Relaxed structures from a DFT study of one He atom in amorphous La2Si2O7

They can include metastable forms, forms that only their symmetry keeps from distorting, and reference structures, such as a clean host or a free molecule. Many lattices were held, and may come from another functional. Learned potentials proposed many of the starting structures, and made any amorphous part.

A cell of the film with one added He (1 He, 20 La, 70 O and 20 Si atoms), relaxed in r2SCAN+rVV10:
111
Lattice="11.7821 0.0593 0.1088 0.0528 11.2827 -0.2407 0.106 -0.2413 11.6377" pbc="T T T"
O 0.213 0.725 0.168
O 0.808 3.283 0.201
O 10.853 5.446 0.223
O 2.442 9.784 0.321
O 7.642 8.463 0.408
O 2.787 1.437 0.525
O 2.188 6.121 0.656
La 6.309 6.357 0.709
Si 9.534 4.725 0.813
La 10.423 7.97 0.858
Si 3.91 9.269 0.872
O 9.802 10.249 0.947
O 7.21 1.397 1.029
Si 6.121 2.625 1.142
O 8.571 5.894 1.355
O 4.797 10.376 1.648
O 6.5 4.044 1.751
Si 3.022 6.61 2.037
O 3.495 8.164 1.962
Si 3.225 1.812 2.076
O 4.9 1.92 2.09
O 9.894 3.756 2.088
O 4.425 5.848 2.055
O 0.198 8.827 2.136
La 0.713 4.445 2.245
La 0.304 11.103 2.174
O 2.794 3.31 2.462
O 9.566 1.108 2.612
La 7.986 10.549 2.566
O 2.694 0.608 3.014
O 11.768 2.358 3.157
Si 10.165 2.475 3.192
O 2.033 6.257 3.234
O 10.791 6.372 3.163
La 4.787 4.232 3.659
O 6.573 6.223 3.85
La 8.887 5.421 3.882
O 6.24 8.914 3.955
La 4.346 10.492 3.996
O 9.371 9.62 4.108
La 0.326 7.933 4.206
O 6.486 0.426 4.28
O 9.544 3.124 4.523
O 0.273 10.82 4.546
O 6.728 3.146 4.725
Si 6.647 7.58 4.731
O 2.712 8.821 4.693
He 0.132 4.01 4.829
O 4.501 1.738 5.123
Si 6.179 1.711 5.201
O 8.267 7.541 5.187
O 2.54 3.524 5.289
Si 9.089 8.976 5.559
O 4.585 5.156 5.767
O 0.59 6.267 5.945
O 2.306 0.847 6.027
Si 3.192 2.272 5.986
Si 0.898 -0.033 6.128
O 5.933 7.372 6.241
O 9.8 5.372 6.282
O 10.442 8.527 6.333
Si 2.804 8.932 6.289
O 8.072 9.651 6.608
O 6.619 1.527 6.743
La 8.514 3.21 6.672
O 4.082 9.842 6.718
O 1.453 9.874 6.706
Si 5.608 5.838 6.776
La 2.484 5.215 6.989
Si 11.257 5.603 6.975
O 6.99 5.073 7.117
O 2.758 7.629 7.216
O 0.149 0.699 7.374
O 9.361 1.208 7.386
O 0.233 4.207 7.421
O 3.629 2.592 7.534
La 8.565 6.679 8.144
O 4.793 5.944 8.185
La 7.44 -0.034 8.256
O 10.985 6.528 8.325
Si 10.574 0.891 8.397
La 3.013 0.346 8.493
La 11.511 8.831 8.527
La 4.664 8.341 8.776
O 9.304 4.438 8.883
O 10.239 10.776 8.91
O 5.175 10.942 9.042
O 7.462 2.562 9.246
O 2.222 9.677 9.331
La 5.177 3.745 9.413
O 6.98 8.116 9.367
O 10.692 1.952 9.596
O 2.271 4.921 9.638
O 1.808 1.692 9.833
Si 8.244 3.804 9.927
La 11.782 4.015 9.857
O 9.446 8.181 9.978
O 7.155 4.97 10.284
O 2.796 7.415 10.292
O 7.809 10.391 10.444
Si 7.999 8.745 10.519
Si 1.925 8.791 10.645
O 0.387 8.376 10.728
Si 2.955 5.844 10.769
O 4.518 5.476 10.899
O 4.919 8.678 11.219
O 5.498 2.42 11.304
O 9.043 3.422 11.336
Si 1.456 1.58 11.402
La 5.584 -0.083 11.477
La 9.684 0.59 11.566

A cell of the film with one added He (1 He, 20 La, 70 O and 20 Si atoms), relaxed in r2SCAN+rVV10:
111
Lattice="11.7821 0.0593 0.1088 0.0528 11.2827 -0.2407 0.106 -0.2413 11.6377" pbc="T T T"
O 0.184 0.694 0.203
O 0.769 3.254 0.237
O 10.818 5.419 0.228
O 7.59 8.402 0.367
O 2.394 9.722 0.359
O 2.766 1.412 0.517
O 2.147 6.084 0.624
La 6.277 6.303 0.737
Si 9.514 4.687 0.832
La 10.381 7.934 0.87
Si 3.894 9.245 0.857
O 9.737 10.215 0.962
O 7.196 1.351 1.057
Si 6.114 2.588 1.164
O 8.539 5.848 1.37
O 4.769 10.347 1.649
O 6.501 3.993 1.8
O 3.567 8.075 1.905
O 4.369 5.733 2.029
Si 2.998 6.551 1.991
Si 3.202 1.783 2.071
O 4.877 1.882 2.094
O 9.882 3.719 2.109
O 0.149 8.806 2.146
La 0.274 11.076 2.213
La 0.689 4.412 2.298
O 2.773 3.276 2.464
O 9.578 1.079 2.647
La 7.964 10.546 2.588
O 2.663 0.581 3.007
O 10.739 6.348 3.147
O 11.759 2.36 3.243
Si 10.155 2.453 3.237
O 1.996 6.266 3.195
La 4.764 4.183 3.673
O 6.538 6.201 3.837
La 8.842 5.375 3.88
O 6.207 8.892 3.984
La 4.315 10.492 3.998
O 9.354 9.566 4.101
La 0.271 7.883 4.202
O 6.457 0.411 4.317
He 4.107 7.061 4.378
O 9.513 3.105 4.554
O 0.175 10.848 4.577
Si 6.621 7.547 4.738
O 2.588 8.924 4.679
O 6.712 3.123 4.764
O 4.463 1.739 5.125
Si 6.141 1.696 5.236
O 8.238 7.499 5.198
O 2.475 3.505 5.265
Si 9.068 8.935 5.556
O 4.57 5.052 5.814
O 0.522 6.09 5.815
O 2.268 0.833 6.012
Si 3.137 2.263 5.976
Si 0.833 -0.002 6.139
O 5.901 7.313 6.242
O 9.726 5.315 6.288
O 10.414 8.473 6.335
Si 2.704 8.958 6.28
O 8.052 9.622 6.596
La 8.473 3.176 6.714
O 4.015 9.809 6.727
O 1.382 9.916 6.744
O 6.555 1.507 6.783
Si 5.565 5.793 6.809
Si 11.214 5.508 6.929
La 2.428 5.176 6.979
O 6.932 5.029 7.209
O 2.611 7.618 7.151
O 0.117 0.769 7.379
O 9.314 1.164 7.408
O 0.173 4.121 7.414
O 3.556 2.587 7.527
La 8.558 6.669 8.113
O 4.708 5.949 8.187
La 7.403 -0.081 8.256
O 11.003 6.484 8.259
Si 10.544 0.876 8.411
La 2.957 0.346 8.499
La 11.501 8.784 8.533
La 4.61 8.333 8.754
O 9.281 4.445 8.922
O 10.262 10.744 8.913
O 5.134 10.958 9.028
O 7.447 2.556 9.246
O 6.941 8.115 9.315
La 5.174 3.727 9.411
O 2.198 9.66 9.357
O 10.628 1.933 9.619
O 2.233 4.893 9.616
O 1.741 1.674 9.85
La 11.753 3.984 9.867
O 9.408 8.145 9.95
Si 8.222 3.789 9.953
O 7.118 4.935 10.326
O 2.767 7.389 10.277
O 7.782 10.36 10.432
Si 7.956 8.709 10.49
Si 2.924 5.813 10.743
O 0.356 8.336 10.735
Si 1.893 8.759 10.659
O 4.488 5.452 10.885
O 4.873 8.725 11.165
O 5.506 2.406 11.32
Si 1.417 1.556 11.425
O 9.012 3.384 11.361
La 5.556 -0.1 11.465
La 9.661 0.557 11.578
